1. gas-phase ligand-exchange reaction SnCl2 + BBr3 → SnBrCl + BBr2Cl: CCSD(T)//ωB97X-D3(BJ) (remark: not checked against measurements) reaction enthalpy at 298 K -20.3 kJ/mol
2. gas-phase reaction Hf(N(CH3)2)3Cp + cyclo[CH2SiH2CH2SiH2] → Hf(CH2SiH2CH2SiH2(cyclo[CHCHCHCHCH]))(N(CH3)2)3, second reactant: a molecular model of a carbosilane ring of two Si; surface modeled: a low-k organosilicate: PW6B95-D3(BJ)//ωB97X-D3(BJ) (remark: not checked against measurements) reaction enthalpy at 298 K 54.4 kJ/mol
3. the gas-phase ligand exchange Cu(dmap)2 + Zn(C2H5)2 → Cu(C2H5)(dmap) + Zn(C2H5)(dmap), dmap: 1-dimethylamino-2-propoxide: PBE0-D3(BJ)//ωB97X-D3(BJ) (remark: not checked against measurements) reaction enthalpy at 298 K 41.7 kJ/mol
4. protonolysis channel of the gas-phase TaBr5 + CH3CH(CH3)OH reaction leading to Ta(CH3CH(CH3)O)Br4 + HBr: PBE0-D3(BJ)//ωB97X-D3(BJ) (remark: the same calculation in ωB97M-V missed its lab check on transition metals' reaction enthalpies) reaction enthalpy at 298 K -42.0 kJ/mol
5. gas-phase protolysis TaH2Cp2Cl + HCl → TaHCp2Cl2 + H2: ωB97M-V//ωB97X-D3(BJ) (remark: this method missed its lab check on transition metals' reaction enthalpies) reaction enthalpy at 298 K -74.2 kJ/mol, Gibbs energy of reaction at 100 °C and 1 bar -66.0 kJ/mol, Gibbs energy of reaction at 200 °C and 1 bar -64.0 kJ/mol, Gibbs energy of reaction at 300 °C and 1 bar -62.2 kJ/mol, Gibbs energy of reaction at 400 °C and 1 bar -60.5 kJ/mol